According to PBEsol ΔSCF on r2SCAN+rVV10 geometries, a C atom (bonded to 3 H and Al; one of 2 alike) of intact adsorbed AlMe2Cl on bare Mo(110) surface (coverage = 0.89/nm2) (remark: not checked against measurements; at best metastable, as a reacted form is lower) has a ΔE_B(C 1s) relative to C bound to 3 H and Al in gaseous Me2AlCl, after adding the work function Φ of the adsorbate-free surface of -1.71 eV.
According to HSE06 ΔSCF on r2SCAN+rVV10 geometries, a C atom (in C5HF6O2; bonded to O and 2 C; one of 2 alike) of reacted hexafluoroacetylacetone (enol) (split into C5HF6O2 (on Si) and H (on O)) on dehydrated a-SiO2 surface carrying free OH groups (1.4 per nm²) alongside strained, exposed Si atoms (coverage = 0.69/nm2) (remark: not checked against measurements; one small patch, and a learned potential made the glass; the surface is metastable, as it has a lower form; other products may be lower) has a C 1s core-level shift (CLS) with respect to the C atom of the free Hhfac molecule that is bonded to O and 2 C and lies 1.31, 1.36 and 1.52 Å from its heavy neighbours of -0.40 eV.
According to PBEsol ΔSCF on r2SCAN+rVV10 geometries, a C atom (bonded to 3 H and O) of intact adsorbed MeOH on amorphous Al2O3 with 7.2 OH groups/nm² (coverage = 0.90/nm2) (remark: not checked against measurements; one small patch, and a learned potential made the glass; the surface is metastable, as it has a lower form) has a C 1s core-level shift (CLS) with respect to carbon bonded to 3 H and one O in the free methanol molecule of -0.10 eV.
At the PBEsol ΔSCF on r2SCAN+rVV10 geometries level, a C atom (bonded to 2 H, O and C) of intact adsorbed BuOH on (0001) face of ruthenium with 25% of its hcp hollows filled by oxygen in a 2×2 superstructure (coverage = 0.99/nm2) (remark: not checked against measurements) shows a core-level C 1s binding-energy shift (relative to C bonded to 2 H, O and C in gaseous BuOH, after adding the adsorbate-free surface's work function) of -0.71 eV.
At the PBEsol ΔSCF on r2SCAN+rVV10 geometries level, a C atom (bonded to 3 H and O; one of 3 alike) of intact adsorbed Si(nPr)(OMe)3 on OH-terminated m-HfO2(-111) (terminal OH: 2.3 nm⁻², bridging OH: 2.3 nm⁻²) (coverage = 0.76/nm2) (remark: not checked against measurements) shows a core-level C 1s binding-energy shift (relative to C bonded to 3 H and O in gaseous Si(nPr)(OMe)3) of -0.85 eV.
According to PBEsol ΔSCF on r2SCAN+rVV10 geometries, a C atom (in C6H14NSi; bonded to 3 H and C; one of 4 alike) of reacted SiH3(NiPr2) (split into C6H14NSi (on Ir) and 3 × H (on Ir)) on bare Ir(111) surface (coverage = 0.98/nm2) (remark: not checked against measurements; other products may be lower; the hole is probably overscreened in this small cell; a charge-transfer final state, so the main line may lie higher) has a C 1s binding energy shift with respect to C bound to 3 H and another C in gaseous SiH3(NiPr2) (adsorbate-free surface's work function added) of 0.06 eV.
At the HSE06 ΔSCF on r2SCAN+rVV10 geometries level, a C atom (in C7H11HfN; bonded to H, 2 C and Hf; one of 5 alike) of the adsorbed product of the step O-H* + O-Hf(C5H5)(NMe2)2* → (O)2Hf(C5H5)(NMe2)* + HNMe2 (earlier: HfCp(NMe2)3 binds at O-H and loses NMe2 as HNMe2) on ZrO2(-111) (monoclinic, hydroxylated, bridging OH at 4.5 nm⁻²) (coverage = 0.75/nm2) (remark: not checked against measurements; the product may have lower forms) shows a C 1s CLS (zero at C attached to H, 2 C and Hf in gas-phase Hf(C5H5)(NMe2)3) of -0.40 eV.
At the r2SCAN ΔSCF on r2SCAN+rVV10 geometries level, a C atom (in C5MoO5; bonded to O and Mo; C-O 1.15 Å, C-Mo 2.04 Å; one of 4 alike) of the adsorbed product of the step Mo(CO)6 → Mo(CO)5* + CO on β-Si3N4(0001) surface with 6.0 NH2 and 6.0 NH groups per nm² (coverage = 0.67/nm2) (remark: not checked against measurements; the product may have lower forms) shows a core-level C 1s binding-energy shift (relative to C bonded to O and Mo in gaseous hexacarbonylmolybdenum) of -2.56 eV, an initial-state part of the C 1s shift (relative to C bonded to O and Mo in gaseous hexacarbonylmolybdenum) of -1.56 eV and a final-state (screening) part of the C 1s shift (relative to C bonded to O and Mo in gaseous hexacarbonylmolybdenum) of -1.00 eV.